DFT results

formula	space group	functional	result
ordered EuMg₀.₅Zn₀.₅Al₃	#21	PBEsol	mean distance from Zn to its 8 nearest neighbours 2.802 Å
ordered Sc₄Pt₂CuZn₀.₅Cd₀.₅	#10	r²SCAN	mean distance from Zn to its 8 nearest neighbours 2.870 Å; mean distance from Cd to its 8 nearest neighbours 2.929 Å